[r2SCAN+rVV10] β-Co₂As₂O₇(110) slab, thickness t = 14.9 Å: magnetic moment = 0.5 μB/atom